Calculated properties

compound	case	functional	remark	ionisation energy from the bulk band edge (mean of both faces) [eV]
a free-standing (101) film of 5 cation layers cut from tetragonal (P42/nmc) HfO2	indexed on a 3.6 × 3.6 × 5.2 Å cell, at +3% biaxial strain, bare, held to its symmetry	one-shot HSE06 on r²SCAN+rVV10 orbitals and geometries	this method missed its lab check; keeps its phase only while its symmetry is held; the k-mesh can miss a band edge	8.14